Calculated properties

Calculations on Cu3Mg [Pm-3m] with SevenNet-0 (machine-learned potential) yield a G_VRH of 30.18 GPa, an isotropic Young's modulus in the Voigt–Reuss–Hill (VRH) scheme of 81.93 GPa, a stiffness matrix element C11 of 115.2 GPa, a stiffness matrix element C12 of 85.97 GPa, a stiffness matrix element C44 of 48.78 GPa and a polycrystalline Poisson's ratio ν (Hill average) of 0.357.
Experimentally, La2O3 (C-form, Ia-3) has an optical gap of 5.6 eV (film, onset of strong absorption, UV absorption edge). With PBE0@PBE, we obtain for hexagonal La2O3 [P-3m1] (-2% uniaxial strain along [11-20]) a calculated E_g (direct) of 6.570 eV.